Hf0.75Zr0.25O2:Gd (Pca2₁, 6.25% cation-site substitution, 1.56% of O sites vacant for charge balance), stress-free, one quasi-random Hf23Zr7Gd2O63 cell by r2SCAN+rVV10 -> mean qB(Gd) 2.20 e, mean qB(Hf) 2.73 e, mean qB(Zr) 2.69 e, mean qB(O) -1.36 e